gaseous TiCl4(AsH3), name: (arsine)tetrachlorotitanium by r²SCAN-D4//ωB97X-D3(BJ) (remark: not checked against measurements) → adiabatic electron affinity (anion is a weakly bound complex of fragments) 2.55 eV, anion vertical detachment energy (anion consists of loosely bound fragments) 2.87 eV